Computed values

low-density non-crystalline InGaZnO₄ (mass density 5.53 g/cm³), Zn atom (bonded to 4 O; 3.40 Å from the defect) at an O vacancy holding one H (charge -1; as H on metal; the missing O was bonded to 2 In, 1 Ga and 1 Zn; nearest metals Zn at 1.6 Å, In at 2.0 Å, In at 2.7 Å, Ga at 3.3 Å and Zn at 3.4 Å) by r²SCAN (remark: such values missed their lab check; a learned potential made the glass; metals trap two of the electrons, and in HSE06 such forms are almost never as stable as charge +1; includes a lasting rearrangement of the glass) -> C_Q(⁶⁷Zn) 10.7 MHz, quadrupolar asymmetry parameter ηQ 0.76